Simulation summary

We ran DFT-HSE06 on ZrFeC2 in P4/nmm (remark: doubtful: it includes the strain energy of another functional's geometry) and found that its formation energy from the elements is -0.1 eV/atom.

When CdF6Sn in No. 148 is calculated with DFT (LDA), the formation energy from the elements is -2.5 eV/atom.

We ran DFT-PBEsol on C4Hf3Ta in No. 221 and found that its formation energy from the elements is -1.0 eV/atom.

When GeV7 in No. 200 is calculated with r²SCAN+rVV10, the formation energy from the elements is -0.2 eV/atom.